First-principles data

compound & case & method & remark & thermodynamic charge transition level ε(+1/0) referenced to the GaN valence band maximum [eV] & thermodynamic charge transition level ε(0/-1) referenced to the GaN valence band maximum [eV] \\
\hline
N vacancy with added O near the interface of SiO2 on the polar faces of GaN & depth 1.3 Å in the GaN, Ga-polar (0001) face against SiO2, interface 1 & TASK & one site in one model; the same calculation in HSE06 missed its lab check & 2.05 & 2.75 \\